Computed values

According to r2SCAN molecular dynamics, the recoil ejection of F from the surface of amorphous Al₂O₃ bearing F, in a rearranged configuration (momentum imparted along the outward normal to F lying 1.58 Å below the uppermost atom and held to the surface by 2 F-Al bonds, 1.11 nm² surface cell at 0 K) (remark: not checked against measurements; a learned potential made the glass) has an estimated asymptotic outward kinetic energy of F for an initial recoil energy of 9.44 eV of 0.41 eV and an estimated asymptotic outward kinetic energy of F for an initial recoil energy of 11.03 eV of 2.24 eV.